DFT results

[r²SCAN] AgCu4Zn5 in P4/mmm, (110) surface, 6.0 Å film: work function Φ = 4.56 eV